{"compound": "ordered Co2Ga0.5Al0.5Sn", "space_group": "Pmmm", "method": "WC", "electronic density of states near the Fermi level (within about 0.2 eV) [states/eV per atom]": 0.413, "spin polarization P close to the Fermi level [%]": 11.34, "maximum local spin moment [μB]": 0.650}
{"compound": "CMn2", "space_group": "P-3m1", "method": "HSE06", "electronic density of states near the Fermi level (within about 0.2 eV) [states/eV per atom]": 0.342, "spin polarization P close to the Fermi level [%]": -39.81, "maximum local spin moment [μB]": 3.148}
{"compound": "Mo3WN4", "space_group": "P-6m2", "method": "revTPSS", "electronic density of states near the Fermi level (within about 0.2 eV) [states/eV per atom]": 0.511}
{"compound": "GeTe2", "space_group": "P-3m1", "system": "on the lattice of PtTe2", "method": "HISS", "electronic density of states near the Fermi level (within about 0.2 eV) [states/eV per atom]": 0.418, "Fermi-surface average of vF [10⁵ m/s]": 11.85}